Formula, Space group, System, Method, Result
Ti3Te(111) surface, Pm-3m, 11.8 Å slab, DFT-LDA, electronic DOS in a window of about ±0.2 eV centered on the Fermi energy 1.143 states/eV per atom
BaAgZn2, R-3m, "(11-20) surface, 6.7 Å film", r2SCAN meta-GGA, electronic DOS in a window of about ±0.2 eV centered on the Fermi energy 0.665 states/eV per atom
CoPt2Cu2(11-20) surface, R3m, 5.3 Å slab, r2SCAN meta-GGA, electronic DOS in a window of about ±0.2 eV centered on the Fermi energy 0.524 states/eV per atom; spin polarization around the Fermi energy -32.13 %; maximum local spin moment 2.165 Bohr magnetons
BaAg2Al2, I4/mmm, "(100) surface, 6.7 Å film", mBEEF, electronic DOS in a window of about ±0.2 eV centered on the Fermi energy 0.393 states/eV per atom